{"compound": "TaNbO2Cl4", "space_group": "Cm", "method": "DFT-HSE06", "calculated min. direct gap [eV]": 1.83}